crystal, space group, functional, remark, energy relative to the rock-salt phase [meV/atom]
quicklime (CaO), No. 216, HSE12s, doubtful: it includes the strain energy of another functional's geometry, 227.4